crystal, symmetry, case, theory, relative volume variation [%]
Co1 Ni1 Ru1 Si6, "I4mm, No. 107", under an applied pressure of 4.5 GPa, DFT-PBEsol, -2.369
Br4 C1 Mg4, "I4/mmm, No. 139", under an applied pressure of 3 GPa, DFT-r2SCAN, -4.649
As1 Cd1 Cl1 Zn1, "R3m, No. 160", under an applied pressure of 2 GPa, DFT-PBEsol, -5.257
Br2 P1 Pb1 Sc1, "P-6m2, No. 187", under an applied pressure of 4.5 GPa, r2SCAN+rVV10, -15.72
C1 Cr1 Mo1 N1, "P-6m2, No. 187", under an applied pressure of 2 GPa, DFT-PBEsol, -0.534
Al2 Ga2 S1 Se3, "P3m1, No. 156", under an applied pressure of 1.5 GPa, PBE+D3(BJ), -4.267
Ge1 Mg1 S6 Y2, "P-6m2, No. 187", under an applied pressure of 8 GPa, DFT-PBE, -10.12
VNb3N4, R-3m, at 8 GPa, DFT-PBE, -2.452
Se1 Si1 Sr3, "P3m1, No. 156", under an applied pressure of 1 GPa, DFT-PBE, -5.053
Au1 C2 N2 Na1, "R-3, No. 148", under an applied pressure of 7.5 GPa, DFT-r2SCAN, -17.88
La2ScAlO6, P4/mmm, at 4.5 GPa, DFT-PBEsol, -2.263
GaB5N3P3, P-6m2, at 2 GPa, rev-vdW-DF2, -5.783
Ag1 Cl2 Cu1, "P-4m2, No. 115", under an applied pressure of 4 GPa, DFT-PBEsol, -8.733
I1 Nb1 P1, "P-6m2, No. 187", under an applied pressure of 2 GPa, rev-vdW-DF2, -12.90
K1 Mg1 N2 Y1, "P-4m2, No. 115", under an applied pressure of 4 GPa, DFT-PBEsol, -8.530
Mg3Cd3Sb4, P-42m, at 3 GPa, DFT-PBEsol, -6.028
Ce2YScO6, P3m1, at 6 GPa, DFT-PBEsol, -3.999
iron(II) oxide (FeO), "I-4m2, No. 119", under an applied pressure of 6 GPa, DFT (LDA), -7.671
AgAlO2, R3m, at 1.5 GPa, DFT-PBE, -0.991
HfSi3C4, P3m1, at 6 GPa, DFT-PBE, -3.035
Hf1 O10 Zr4, "R-3m, No. 166", under an applied pressure of 8 GPa, DFT-PBEsol, -2.886
Ag4 In6 Rb1, "P-6m2, No. 187", under an applied pressure of 8 GPa, DFT-r2SCAN, -10.94
Ga1 In1 N2, "P3m1, No. 156", under an applied pressure of 3 GPa, DFT-PBEsol, -1.850
SnGe2SiO8, P3, at 15 GPa, DFT-PBE, -20.31
Na2SeO, P-6m2, at 10 GPa, DFT-PBE, -20.41
C2 Mg1 Na2 O6, "R-3, No. 148", under an applied pressure of 5 GPa, DFT-PBE, -6.486
Al1 O2 Se2 V1, "P-6m2, No. 187", under an applied pressure of 4 GPa, PBE+D3(BJ), -5.484
Cd5 Se1 Te4, "I4/mmm, No. 139", under an applied pressure of 3 GPa, DFT-r2SCAN, -4.766
scandium niobate (ScNbO4), "P-4m2, No. 115", under an applied pressure of 20 GPa, DFT-PBEsol, -8.284
paraelectric lithium niobate, "R-3c, No. 167", under an applied pressure of 8 GPa, DFT-PBEsol, -4.551
Fe1 La1 O6 Sb2, "R3, No. 146", under an applied pressure of 7.5 GPa, DFT-PBEsol, -10.72
Al1 As1 Ga2 In3 N5, "P3m1, No. 156", under an applied pressure of 2 GPa, DFT-PBEsol, -1.508